{"formula": "Cd5ZnSe6(10-10) surface", "sg": "P31m", "case": "19.1 Å film", "xc": "DFT-LDA", "electron affinity χ [eV]": 4.9}
{"formula": "BaAu2SiSe4(001) surface", "sg": "I222", "case": "12.4 Å film", "xc": "TM", "electron affinity χ [eV]": 3.8}
{"formula": "FeSeS", "sg": "P213", "case": "(001) surface, 8.3 Å film", "xc": "HSE12", "electron affinity χ [eV]": 3.1}
{"formula": "Tl2TeCl2Br4(001) surface", "sg": "C2/m", "case": "12.1 Å film", "xc": "r2SCAN meta-GGA", "electron affinity χ [eV]": 4.2}
{"formula": "Ca2MoO5(100) surface", "sg": "C2", "case": "12.9 Å film", "xc": "LAK", "electron affinity χ [eV]": 2.4}
{"formula": "InGa5Te3Se3", "sg": "Cm", "case": "sheet, 2 layers", "xc": "rVV10", "remark": "doubtful", "electron affinity χ [eV]": 4.1}
{"formula": "NiCl2", "sg": "P63mc", "case": "isolated sheet, 1 layer", "xc": "DFT-LDA", "electron affinity χ [eV]": 5.9}
{"formula": "CsIF6(11-20) surface", "sg": "R-3", "case": "16.2 Å film", "xc": "AM05", "electron affinity χ [eV]": 3.3}
{"formula": "CdHgOSe(100) surface", "sg": "Pca21", "case": "16.7 Å film", "xc": "r²SCAN+rVV10", "electron affinity χ [eV]": 5.2}
{"formula": "PdSeI2(100) surface", "sg": "P-1", "case": "12.3 Å film", "xc": "HSE06 hybrid DFT", "electron affinity χ [eV]": 5.2}
{"formula": "ScBr3", "case": "Se substituting for Br in a sheet, 16.7% Se", "xc": "r²SCAN+D3(BJ)-ATM", "electron affinity χ [eV]": 6.0}
{"formula": "ReSeTe", "case": "neutral Se vacancy (site 1 of 2) in a sheet, 36-atom cell", "xc": "HSE12s+SOC", "electron affinity χ [eV]": 4.2}